attack by H2O2, with retention of its O–O bond, that ruptures the Nb–O bond of a NbO(OH)2-ONbO(OH)2 cluster representing Nb2O5 in aqueous medium, 3 added explicit waters, c(etchant) = 1 mol/L, via initial addition of the new group to the metal by LC-ωPBE-D3(BJ)/SMD//B3LYP-D4 (remark: this method missed its lab check; no saddle was found, so a constrained structure stands in for it; includes the metal's uptake of water; the metal may hold too few waters; forms with a further bridge, which can be much lower, were left out) -> TS4 Gibbs energy ΔG referenced to the separate reactants at 25 °C (Nb–O bond rupture) -11.9 kJ/mol
Hf-O bond breaking by H3PO4(aq) in HfO2 modeled as a Hf(OH)3-OHf(OH)3 cluster, 1 further explicit water, [etchant] = 1 M, path with the metal binding the incoming group first by ωB97M-V/C-PCM//B3LYP-D4 (remark: this method missed its lab check; includes the metal's uptake of water; the metal may hold too few waters; forms with a further bridge, which can be much lower, were left out) -> TS4 Gibbs energy ΔG referenced to the separate reactants at 25 °C (Hf–O bond rupture) -67.6 kJ/mol, Gibbs free energy of the product complex relative to the separated reactants at 25 °C -69.1 kJ/mol
H3O⁺-mediated Si–N hydrolysis in the SiN_x cluster model SiF3-NHSi(NH2)3 in aqueous acid, 3 added explicit waters, c(etchant) = 1 mol/L, along the associative path by LC-ωPBE-D3(BJ)/SMD//B3LYP-D4 (remark: this method missed its lab check) -> TS4 Gibbs energy ΔG referenced to the separate reactants at 25 °C (Si–N bond rupture) -24.3 kJ/mol, Gibbs free energy of the product complex relative to the separated reactants at 25 °C -68.2 kJ/mol
the aqueous cleavage of the Si-N bond of SiF3-N(CH3)SiH3 (a cluster model of SiCN) by F⁻, 3 further explicit waters, etchant at 1 mol/L, associative path by r²SCAN-D4/SMD//B3LYP-D4 (remark: this method missed its lab check) -> TS4 Gibbs energy ΔG referenced to the separate reactants at 25 °C (Si–N bond rupture) -39.1 kJ/mol, Gibbs free energy of the product complex relative to the separated reactants at 25 °C -60.0 kJ/mol